{"formula": "TmTi3Bi4", "sg": "Fmmm", "xc": "r2SCAN meta-GGA", "ρ [g/cc]": 10.22, "decomposition energy (negative if stable) [meV/atom]": -7, "density of states at the Fermi level [per eV per atom]": 0.38}
{"formula": "Ca5LaAu2", "sg": "Pmc2_1, #26", "xc": "r2SCAN meta-GGA", "ρ [g/cc]": 4.59, "decomposition energy (negative if stable) [meV/atom]": 31, "cohesion energy [eV atom⁻¹]": 3.12, "density of states at the Fermi level [per eV per atom]": 0.88}
{"formula": "CsAl3F10", "sg": "Immm, #71", "case": "temperature: 300", "xc": "self-consistent phonons (a learned potential corrected by r2SCAN+rVV10, on DFT's structure as the potential relaxed it when warm)", "anharmonicity measure σ^A at room temperature without zero-point motion (SCPH, r2SCAN-corrected potential)": 0.21}
{"formula": "PrScSi", "sg": "I4/mmm, #139", "xc": "DFT (PBE)", "volume per atom [Å³ per atom]": 25}